tetragonal CO2 (carbon dioxide) (P42/mnm), external pressure of 2 GPa / HSE06+D3 / calculated smallest direct gap 9.041 eV
rhombohedral Ga4NAs2P (R3m), external pressure of 7.5 GPa / DFT-HSE06 / calculated band gap 0.00 eV